DFT results

Task: estimate the r²SCAN result for Rh2WGa [P4/mmm].
Answer: imaginary dielectric function ε_2 (interband only) at 0.5 eV 19, imaginary dielectric function ε_2 (interband only) at 0.75 eV 26, imaginary dielectric function ε_2 (interband only) at 1 eV 31, imaginary dielectric function ε_2 (interband only) at 1.25 eV 32, imaginary dielectric function ε_2 (interband only) at 1.5 eV 33 and imaginary dielectric function ε_2 (interband only) at 2 eV 28

Task: estimate the r²SCAN result for CrMnPtGa [F-43m].
Answer: imaginary dielectric function ε_2 (interband only) at 3 eV 12 and imaginary dielectric function ε_2 (interband only) at 5 eV 9.2

Task: estimate the r²SCAN result for orthorhombic AuCu2Ge [Pnma, no. 62].
Answer: imaginary dielectric function ε_2 (interband only) at 3 eV 12 and imaginary dielectric function ε_2 (interband only) at 5 eV 6.4

Q: What does r²SCAN give for monoclinic Sc4AuTeSe2 [P2/m, no. 10]?
A: The imaginary dielectric function ε_2 (interband only) at 3 eV is 4.4 and the imaginary dielectric function ε_2 (interband only) at 5 eV is 8.4.

Q: What does r²SCAN give for orthorhombic Al2Pt5Si [Pbam, no. 55]?
A: The imaginary dielectric function ε_2 (interband only) at 3 eV is 14 and the imaginary dielectric function ε_2 (interband only) at 5 eV is 7.8.

Task: estimate the r²SCAN result for GdSi2 [P6/mmm].
Answer: imaginary dielectric function ε_2 (interband only) at 0.5 eV 86, imaginary dielectric function ε_2 (interband only) at 0.75 eV 100, imaginary dielectric function ε_2 (interband only) at 1 eV 46, imaginary dielectric function ε_2 (interband only) at 1.25 eV 43, imaginary dielectric function ε_2 (interband only) at 1.5 eV 36 and imaginary dielectric function ε_2 (interband only) at 2 eV 21

Task: estimate the r²SCAN result for orthorhombic Pd5Zr [Cmmm, no. 65].
Answer: imaginary dielectric function ε_2 (interband only) at 3 eV 18 and imaginary dielectric function ε_2 (interband only) at 5 eV 7.6

Task: estimate the r²SCAN result for trigonal Zn2Ag3La4 [P-3m1, no. 164].
Answer: imaginary dielectric function ε_2 (interband only) at 0.5 eV 86, imaginary dielectric function ε_2 (interband only) at 0.75 eV 58, imaginary dielectric function ε_2 (interband only) at 1 eV 29, imaginary dielectric function ε_2 (interband only) at 1.25 eV 28, imaginary dielectric function ε_2 (interband only) at 1.5 eV 28 and imaginary dielectric function ε_2 (interband only) at 2 eV 19